Simulation summary

We ran r2SCAN on GeLa (Cmcm) and found that its E_f is -0.9 eV/atom.
When BeCdGe2P4 (I-4) is calculated with r²SCAN+rVV10, the E_f is -0.2 eV/atom.
When GeO₃Sr (Pm3̄m) is calculated with r2SCAN, the E_f is -2.4 eV/atom.
When BaFeLaO₄ (I4mm) is calculated with HSE06, the E_f is -2.7 eV/atom.
When AlCl₆In₃ (Cmc2₁) is calculated with r²SCAN+rVV10, the E_f is -1.3 eV/atom.
We ran HSE06 on O₂Ta₃ (Aem2) and found that its E_f is -1.6 eV/atom.
We ran r2SCAN on Hf2Zn3 (I4/mmm) and found that its E_f is -0.2 eV/atom.
When BaGdGe₂Zn₂ (P6₃/mmc) is calculated with r2SCAN, the E_f is -0.7 eV/atom.